Calculated properties

Compound; Symmetry; Theory; Remark; Result
OsRbCsO4; I-4; DFT (PBEsol); -; volume 26 Å³/atom
Ga2CuS4; I-4; DFT (r2SCAN); -; "density 3.885 g/cm³; mean distance to the nearest neighbour 2.274 Å; lattice constant a 5.235 Å; lattice constant c 10.33 Å; mean distance from the Cu site to its 4 nearest neighbours 2.270 Å"
BiSnO2Cl; I4mm; rev-vdW-DF2; without LO-TO splitting; highest zone-center phonon frequency 425 cm-1
ordered Hf0.5Zr0.5S0.5SeTe0.5; P1; HSE06+D3(BJ); -; energy of mixing from Zr2SSe2Te and Hf2SSe2Te in the Pm structure 0.353 meV/atom